{"formula": "Hf2SiPTe2", "sg": "P-4m2, tetragonal", "xc": "r2SCAN+rVV10", "crystal density [g/cc]": 8.35, "E_coh [eV/atom]": 5.37, "density of states at the Fermi level [per eV per atom]": 0.208}
{"formula": "MgBi2Te4", "sg": "R-3m, rhombohedral", "xc": "r2SCAN+rVV10", "crystal density [g/cc]": 6.94, "energy relative to the most stable decomposition products [meV per atom]": 9, "E_coh [eV/atom]": 2.89}
{"formula": "Mo8Eu4SrCs3O32", "sg": "F222, orthorhombic", "xc": "DFT (r2SCAN)", "volume [Å^3/atom]": 16}
{"formula": "BiSb3Te6", "sg": "Pmc21, orthorhombic", "xc": "r2SCAN+rVV10", "volume [Å^3/atom]": 34}
{"formula": "W8Ti", "sg": "I4/mmm, tetragonal", "xc": "DFT (r2SCAN)", "volume [Å^3/atom]": 16}
{"formula": "Sr5O4", "sg": "I4/m, tetragonal", "case": "(101)-oriented surface", "xc": "DFT (r2SCAN)", "E_vac − E_F [eV]": 2.8}
{"formula": "ordered Ga0.5Al0.5As0.5P0.5", "sg": "R3m, rhombohedral", "case": "chromium replacing aluminum", "xc": "the study of a defect (r2SCAN, against HSE06's band edges)", "ΔH_f of the defect at E_F = E_VBM + E_g/2 in its most favorable growth limit [eV]": 1.63}
{"formula": "Be8WMg7Si16P32", "sg": "I-4, tetragonal", "xc": "DFT (r2SCAN)", "volume [Å^3/atom]": 19}
{"formula": "orthorhombic perovskite CoTbO3", "xc": "hybrid DFT (HSE06)", "remark": "4f levels left out", "calculated minimum direct band gap [eV]": 3.17}
{"formula": "Sc4NiO8", "sg": "Cmmm, orthorhombic", "xc": "r2SCAN+U+rVV10", "crystal density [g/cc]": 4.71, "energy relative to the most stable decomposition products [meV per atom]": 360}
{"formula": "Sc2SiO5", "sg": "C2/c, monoclinic", "xc": "hybrid DFT (HSE06)", "volume [Å^3/atom]": 12}
{"formula": "GeS2", "sg": "I-42d, tetragonal", "case": "interstitial cobalt", "xc": "r2SCAN, against HSE06's band edges", "position of the defect's donor level below E_CBM [eV]": 1.09, "acceptor ionization energy ΔE_A from the valence band edge [eV]": 2.61, "deepest defect energy level (above the VBM or below the CBM, whichever is closer) [eV]": 1.09}